Calculated properties

Calculations on CuPSe [Pmn2₁, orthorhombic] with MACE-MPA-0 (machine-learned potential) yield a volume per atom of 18.0 Å³/atom.